DFT results

Calculations on RbKBeBr4 (space group P21/m) with r2SCAN+rVV10 yield a magnitude of CQ(K) of 1.65 MHz, a highest ν_NQR(K) of 0.918 MHz, an electric field gradient (EFG) Vzz at beryllium nuclei of 0.073 ×10²¹ V/m², an EFG asymmetry parameter η at the Be site of 0.26, a magnitude of CQ(Be) of 0.093 MHz and a highest ν_NQR(Be) of 0.047 MHz.